## WNbAl10 [P312], -3% uniaxial strain along [0001]
PBEsol results
volume: 15 Å³/atom